DFT results

| Compound | Symmetry | System | Functional | Remark | Result | experiment |
|---|---|---|---|---|---|---|
| monoclinic NpSi₂ | C2/c | biaxially strained by +2% in the (010) plane | GGA-PBEsol | - | distance from Np to its farthest first-shell neighbor 3.103 Å; ε⊥ (normal to the (010) plane) -0.684 % | - |
| B2 MnV | - | - | HSE06 hybrid DFT | - | computed VBM–CBM gap 0.00 eV | - |
| tetragonal Zn₂ScPd₃ | P4/mmm | - | GGA-PBEsol | without LO-TO splitting | highest phonon wavenumber at q = 0 (without LO–TO splitting) 263 1/cm | - |
| tetragonal Y₄Rh₂Co₂BC | I4/mmm | ε_[001] = -1.5%, uniaxial | HSE06 hybrid DFT | doubtful | volume 17.8 A^3/atom | - |
| trigonal InGa₃P₃Sb | P3m1 | - | GGA-PBEsol | without LO-TO splitting | highest phonon wavenumber at q = 0 (without LO–TO splitting) 361 1/cm | - |
| nickeline (NiAs) | - | +3% (10-10) biaxial strain, out-of-plane dimension fixed | GGA-PBEsol | without LO-TO splitting | highest phonon wavenumber at q = 0 (without LO–TO splitting) 251 1/cm | - |
| Li2InScSSe3 | P1 | on the lattice of Li2InAlSSe3 | HSE06 hybrid DFT | - | conduction-band effective mass 0.72 m_e | - |
| triclinic C₄H₁₂F₄O₂Se₂Sn₂ | P-1 | - | PET-OMat-S+D3(BJ) (machine-learned potential) | without LO-TO splitting | highest phonon wavenumber at q = 0 (without LO–TO splitting) 3103 1/cm | - |
| ramsdellite TiO₂ | - | ε_[010] = -1.5%, uniaxial | r2SCAN meta-GGA | - | hole effective mass mh* harmonically averaged over directions 1.952 m_e; E_strain 2.933 meV atom⁻¹; uniaxial tensile stress (negative in compression) -5.586 GPa | unstrained TiO2 (anatase, I41/amd): hole mass 0.8 m_e |
| trigonal RhTeBr | P3m1 | - | DFT-LDA | without LO-TO splitting | highest phonon wavenumber at q = 0 (without LO–TO splitting) 250 1/cm | - |
| hexagonal ordered Sn₀.₅Ge₀.₅ | P6₃/mmc | - | GGA-PBEsol | doubtful: it relaxed to a cell whose proportions differ from the given one's by over 8% | E_f 0.15 eV/atom | - |
| hexagonal SrTiB₄ | P6/mmm | - | r2SCAN meta-GGA | - | DOS near EF (about ±0.2 eV) 0.324 states/eV per atom | - |